DFT results

When PuHI2 (space group R3m) is calculated with r2SCAN+rVV10, the modulus of rigidity (G) is 16.2 GPa, the Young's modulus is 40.0 GPa, the Poisson's ratio σ is 0.24, the theoretical density is 7.46 g cm⁻³, the inverse volume compressibility is 22.6 GPa and the universal anisotropy is 3.0.

We ran r2SCAN+rVV10 on SrPd4Bi12 (space group Im-3) and found that its modulus of rigidity (G) is 18.3 GPa, its Young's modulus is 50.4 GPa, its Poisson's ratio σ is 0.38, its theoretical density is 10.3 g cm⁻³, its inverse volume compressibility is 69.8 GPa and its universal anisotropy is 1.3.

When La2Rh2PtSi3 (space group Amm2) is calculated with r²SCAN, the modulus of rigidity (G) is 66.7 GPa, the Young's modulus is 172 GPa, the Poisson's ratio σ is 0.29, the theoretical density is 8.30 g cm⁻³, the inverse volume compressibility is 136 GPa and the universal anisotropy is 0.12.

When ScMg2Pd5 (space group I4/mmm) is calculated with r²SCAN, the modulus of rigidity (G) is 53.9 GPa, the Young's modulus is 142 GPa, the Poisson's ratio σ is 0.32, the theoretical density is 8.29 g cm⁻³, the inverse volume compressibility is 129 GPa and the universal anisotropy is 0.89.

We ran r2SCAN+rVV10 on CrO3 (space group P21/c) and found that its modulus of rigidity (G) is 7.0 GPa, its Young's modulus is 17.7 GPa, its Poisson's ratio σ is 0.26, its theoretical density is 2.91 g cm⁻³, its inverse volume compressibility is 11.6 GPa and its universal anisotropy is 0.88. Measurements on CrO3 (orthorhombic, Ama2) find a density of 2.81 g/cm³.

When CaLaCu2 (space group P21/m) is calculated with r²SCAN, the modulus of rigidity (G) is 15.6 GPa, the Young's modulus is 41.7 GPa, the Poisson's ratio σ is 0.34, the theoretical density is 5.20 g cm⁻³, the inverse volume compressibility is 39.8 GPa and the universal anisotropy is 1.8.

We ran r²SCAN on Sc2ZrIn3 (space group P4/mmm) and found that its modulus of rigidity (G) is 46.4 GPa, its Young's modulus is 117 GPa, its Poisson's ratio σ is 0.26, its theoretical density is 6.58 g cm⁻³, its inverse volume compressibility is 81.1 GPa and its universal anisotropy is 0.58.

We ran r²SCAN on Sr8Pt2Au (space group C2/m) and found that its modulus of rigidity (G) is 11.1 GPa, its Young's modulus is 28.7 GPa, its Poisson's ratio σ is 0.29, its theoretical density is 4.75 g cm⁻³, its inverse volume compressibility is 23.0 GPa and its universal anisotropy is 0.83.